When an O atom (bonded to 2 Ga and 1 Zn; 3.90 Å from the defect) at an O vacancy (charge 0; the missing O was bonded to 2 Ga and 1 Zn; nearest metals Ga at 1.3 Å, Ga at 1.7 Å, Zn at 2.3 Å, Ga at 3.1 Å and Zn at 3.1 Å) in amorphous In-Ga-Zn oxide (In:Ga:Zn = 1:3:6) is calculated with DFT-r2SCAN (remark: not checked against measurements; a learned potential made the glass; with the core hole its sign may differ), the initial-state O 1s binding-energy shift (relative to its element's mean in the defect-free film) is 0.35 eV and the initial-state O 1s binding-energy shift (relative to the same atom without the defect) is 0.02 eV.
We ran r2SCAN+rVV10 on hexanethiol adsorbed on clean Mo(110) surface (1.12 nm² cell) and found that its shortest distance from the molecule's S to the surface's Mo is 2.43 Å and its net Bader charge of the adsorbed molecule is -0.29 e.
When a C atom (in C4H10AlO4; bonded to 3 H and O) of the adsorbed product of the step O-AlMe(OiPr)* + O3 → O-Al(OiPr)(OOOMe)* (earlier: AlMe2(OiPr) monomer binds at O-H and loses Me as CH4) on silanol-terminated SiO2 (α-cristobalite, (101) face) with 4.9 single ≡Si–OH sites per nm² (coverage 0.61 per nm²) is calculated with HSE06 ΔSCF on r2SCAN+rVV10 geometries (remark: its lab check passed, but had no case like this; the product may have lower forms), the core-level C 1s binding energy (from the vacuum level of the adsorbate-free surface, calibrated to one measured line) is 292.70 eV.
We ran DFT-r2SCAN on wurtzite AlN with Be on 4.17% of the cation sites and Ge on 4.17% of the cation sites (stress-free, one quasi-random Al44Be2Ge2N48 cell) and found that its longitudinal sound speed along c at open circuit is 10.97 km/s.
When the Sn(OH)3-OSn(OH)3 + HF2⁻ + NH4⁺ reaction (aqueous, Sn-O cleavage, SnO2 cluster model) (3 further explicit waters, etchant at 1 mol/L, its parts already together, a path on which the metal first binds the new group) is calculated with LC-ωPBE-D3(BJ)/SMD//B3LYP-D4 (remark: this method missed its lab check; includes the metal's uptake of water; the metal may hold too few waters; forms with a further bridge, which can be much lower, were left out), the Gibbs energy of the product complex relative to the separated reactants (25 °C) is -95.1 kJ/mol.
When an O atom (bonded to 2 In and 1 Ga at 1.89 to 2.12 Å) in amorphous phase of In-Ga-Zn-O with 3:1:1 cation stoichiometry (defect-free, quenched sample 3) is calculated with LAK on r2SCAN geometries (remark: such values missed their lab check; a learned potential made the glass), the quadrupole coupling C_Q of ¹⁷O is 3.18 MHz.
When an isolated pair of neutral I and W atoms (lowest electronic state found, spin-unrestricted) is calculated with scalar-relativistic Hartree-Fock (remark: unlike r2SCAN's), the net number of unpaired spins (1.5 Å apart) is 5 and the net number of unpaired spins (1.6 Å apart) is 5.
When the gas-phase reaction SiI3N(CH3)2 → SiIN(CH3)2 + I2 is calculated with transition-state theory on r2SCAN-D4//PBE0-D3(BJ) with Lindemann falloff (remark: the same calculation in ωB97M-V missed its lab check on main-group rates; the saddle lies below the separated products; the program warned about an electronic state), the log10 of the rate constant in s⁻¹ (300 °C, in 100 Pa of N2) is -8.1.
When an In atom (bonded to 5 O; to 6 O without the defect; 2.29 Å from the defect) at an O vacancy (charge +2; the missing O was bonded to 4 In; nearest metals In at 2.3 Å, In at 2.4 Å, In at 2.4 Å, In at 2.8 Å and In at 3.4 Å) in amorphous phase of In-Ga-Zn-O with 10:1:1 cation stoichiometry is calculated with HSE06 on r2SCAN geometries (remark: such values missed their lab check, which had only other elements; a learned potential made the glass), the quadrupole coupling C_Q of ¹¹⁵In is 304 MHz.
When the reactant complex of the gas-phase ligand exchange Cu(iPr-amd) + Al(CH3)2Cl → CuCl + Al(iPr-amd)(CH3)2 (singlet; iPr-amd: N,N'-diisopropylacetamidinate) is calculated with ωB97X-D3(BJ), the Al-N distance (bond that the reaction forms) is 1.94 Å and the Al-N Mayer bond order (bond that the reaction forms) is 0.71.
When an In atom (with a share of the trapped electrons; neighbours O at 2.16, 2.21 and 2.26 Å; nearest metal Zn at 2.74 Å; 2.02 Å from the defect) at an O vacancy (charge 0; the missing O was bonded to 3 In and 1 Zn; nearest metals Zn at 1.8 Å, In at 2.0 Å, In at 2.5 Å, In at 2.7 Å and Zn at 2.8 Å) in amorphous In-Zn oxide (In:Zn = 1:1) is calculated with DFT-r2SCAN (remark: a learned potential made the glass), the gain of s electrons in the atom's sphere (relative to the same atom without the defect) is 0.18.
When a ferroelectric Pca2_1 ZrO2(001) film sandwiched between W-terminated WN(0001) electrodes under short-circuit conditions (8 cation planes thick, NiAs-type WN strained to fit the film, abrupt single-domain model, polarization counted from cubic fluorite, at the interface that the polarization points away from) is calculated with r2SCAN+rVV10 (remark: not checked against measurements; the electrode is strained by up to 6.8%; the film reconstructed here), the distance from the film's outermost cations to the electrode's first plane is 2.91 Å, the buckling of the electrode's first plane is 0.14 Å, the Bader charge of the nearer half of the electrode is 2.54 e/nm², the mean Bader charge of the film's outermost O is -1.24 e and the greatest height of the film's O beyond its outermost cations is 1.23 Å.
When Mo3S4 [R-3] (r2SCAN structure) is calculated with LAK, the mean Fermi velocity is 2.01 ×10⁵ m/s.
We ran HSE06 ΔSCF on r2SCAN geometries on Cu_Ge in diamond-cubic germanium (at the measured lattice, charge -3, atom: Ge with 1 Cu at 2.28 Å and 3 Ge at 2.45 to 2.46 Å, 2.3 Å from the defect) (remark: such values missed their lab check; one k-point can split like atoms by about 0.3 eV) and found that its core-level Ge 2p binding-energy shift (relative to the perfect crystal) is -1.30 eV.
When the elementary step CHC(O)O* + O* → CC(O)O* + OH* on Ru(10-15) is calculated with harmonic transition-state theory on RPBE//rev-vdW-DF2, the log10 of the forward rate constant in s⁻¹ (200 °C, per site at unit coverages) is -3.1, the log10 of the forward rate constant in s⁻¹ (300 °C, per site at unit coverages) is -0.2, the log10 of the forward rate constant in s⁻¹ (400 °C, per site at unit coverages) is 1.9 and the log10 of the backward rate constant in s⁻¹ (300 °C, per site at unit coverages) is -4.7.
When the gas-phase dissociation InFBr⁻ → InBr⁻ + F is calculated with ωB97M-V//ωB97X-D3(BJ) (remark: not checked against measurements), the dissociation energy at 0 K is 5.49 eV.
We ran ωB97X-D3(BJ) on gaseous SiCl(OMe)⁻ (doublet, anion of: chloro(methoxo)silicon) and found that its zero-point energy is 1.166 eV, its lowest harmonic wavenumber is 89 cm-1 and its highest harmonic wavenumber is 3064 cm-1.
We ran TASK on r2SCAN geometries on zirconium-doped P6₃mc ZnO with 1.39% substitution on the zinc sublattice (5.9×10²⁰ dopant atoms/cm³) (periodic array of neutral dopants, at the undoped r2SCAN lattice, no spin-orbit coupling) (remark: not checked against measurements) and found that its Fermi level above the conduction band edge (undoped host with as many electrons in jellium) is 1.149 eV.
We ran HSE06 on r2SCAN+rVV10 geometries on zinc blende GaN doped with 33.3% Sc on the cation sites (stress-free, one quasi-random Ga32Sc16N48 cell) (remark: not checked against measurements) and found that its highest filled level relative to the wurtzite phase's (aligned at the anions) is -0.02 eV and its lowest empty level relative to the wurtzite phase's (aligned at the anions) is 0.23 eV.
We ran r2SCAN+rVV10 with HSE06 band edges on Ga_Mo in 3R-molybdenum disulfide [R3m] (remark: this method missed its lab check) and found that its transition level above valence band (0/-1) is 0.42 eV, its transition level below conduction band (0/-1) is 1.01 eV, its transition level above valence band (-1/-2) is 0.90 eV and its transition level below conduction band (-1/-2) is 0.53 eV.
We ran B2GP-PLYP-D3(BJ)//ωB97X-D3(BJ) on gaseous WHF3 (name: trifluorohydridotungsten) (remark: the singlet is spin-contaminated, so the true gap is probably about twice this) and found that its electronic energy of the singlet relative to the triplet is 0.39 eV.
We ran PBEsol on rescaled r2SCAN geometries on fluorine trapped by the palladium vacancy in palladium silicide [P-62m] (the lowest of the inequivalent Pd sites, F next to 1 Si, including the vacancy's formation, F taken from F2 gas, removed Pd referred to the pure element) (remark: not checked against measurements) and found that its solution energy (without zero-point energy) is 0.02 eV and its solution energy (with zero-point energy from r2SCAN) is 0.04 eV.
We ran rev-vdW-DF2//r2SCAN+rVV10 on the reaction Ta(NtBu)(NMe2)3 → Ta(NtBu)(NMe2)2* + NMe2* (Ta(NtBu)(NMe2)3 = (tert-butylimido)tris(dimethylamido)tantalum) at a full inhibitor layer of aniline (bound by aniline → C6H6N* + ½ H2; 2.0 per nm²), less one molecule per cell, on clean W(110) surface (1.48 nm² cell) (remark: not checked against measurements) and found that its reaction energy (from the separated reactants to the adsorbed products) is -1.88 eV.
When gaseous Sb(SiMe3)3 (name: tris(trimethylsilyl)antimony) is calculated with ωB97M-V//ωB97X-D3(BJ), the Sb 5p share of the orbital emptied by vertical ionization is 71 %, the Si 3p share of the orbital emptied by vertical ionization is 8 %, the C 2p share of the orbital emptied by vertical ionization is 8 %, the Sb 5s share of the orbital emptied by vertical ionization is 8 % and the root-mean-square radius of the orbital emptied by vertical ionization is 2.1 Å.